DFT results

ZrS$_{2}$ in R$\bar{3}$m, No. 166 by r2SCAN+D3(BJ) => volume 23.2 Å³/atom